Computed values

When As substituting for Nb (As<sub>Nb</sub>) in palmierite-type Ba<sub>3</sub>Nb<sub>2</sub>O<sub>8</sub> (1 out of 4) is calculated with DFT-PBEsol, the a-axis lattice constant is 5.944 angstrom, the lattice constant c is 21.15 angstrom, the ⟨d⟩ from the doped site to its 4 NNs is 1.712 angstrom and the ΔV<sub>atom</sub>/V<sub>atom</sub> is -2.291 %. When the (110) surface of NbVFe2 (P4/mmm) (7.9 Å film) is calculated with DFT-r2SCAN (remark: doubtful), the density of electronic states g(E) within roughly 0.2 eV on either side of the Fermi level is 0.913 states/eV per atom, the DOS spin polarization near E<sub>F</sub> is -28.08 % and the highest spin moment of any atom is 2.282 μB.